DFT results

KBa7Cu4(AsO4)7(SO4) [Pm, monoclinic]
functional: r2SCAN+U
max. atomic moment: 0.71 μ_B
spontaneous magnetization: 0.00 T
energy by which FM order is favored over the best competing order: -10 meV per magnetic atom

Ag5CrF8 [P21/c]
functional: r2SCAN meta-GGA
G-modulus: 7 GPa
Young's modulus: 20 GPa

Sm2MnScO6 [P-1]
functional: r2SCAN+U
volume: 12.2 Å3/atom

NiIn4 [Cmce, orthorhombic]
functional: r2SCAN+rVV10
volume: 22.2 Å3/atom

tricalcium tellurate [R3, rhombohedral]
functional: r2SCAN meta-GGA
total magnetic moment per atom: 0.00 μ_B/atom

Mo2Tc2C3 [P63/mmc], (10-10) surface
functional: GGA-PBEsol
work function Φ: 4.94 eV

La4ThO5Te3 [P4/nmm]
functional: r2SCAN meta-GGA
incompressibility: 62 GPa

AgGa(CO3)2(10-17) surface [R-3, rhombohedral]
functional: r2SCAN+rVV10
E_surf: 0.67 J/m^2

CoIrGe2 [Pmn21, orthorhombic]
functional: r2SCAN meta-GGA
volume: 14.4 Å3/atom

ordered In0.25Ga0.75BO3 [C2/c, monoclinic]
functional: r2SCAN+rVV10
G-modulus: 88 GPa
Young's modulus: 230 GPa

Mg3WO6 [I4/mmm]
functional: r2SCAN+rVV10
volume: 10.5 Å3/atom

Os2GeSi2(021) surface [Pbcn, orthorhombic]
functional: r2SCAN meta-GGA
E_surf: 1.98 J/m^2

CuAu-ordered Ga0.5Al0.5As
functional: r2SCAN+rVV10
elongation of the Wulff shape: 1
Wulff shape flatness: 1.01
percentage of total facet area from the dominant form in the equilibrium morphology: 62 %
mean specific surface energy of the Wulff polyhedron: 0.93 J/m^2
energy of formation of a 5 nm nanocrystal: -0.348 eV/atom
sphericity of the Wulff shape: 0.92

NaGaSi2O6 [Pbcn]
functional: HSE06 hybrid DFT
theoretical lowest direct bandgap: 6.37 eV

KAlGe2P4 [I-4m2, tetragonal]
functional: r2SCAN meta-GGA
heat of formation: -0.27 eV/atom

BaZrN2 [P4/nmm, tetragonal]
functional: HSEsol
volume: 17.7 Å3/atom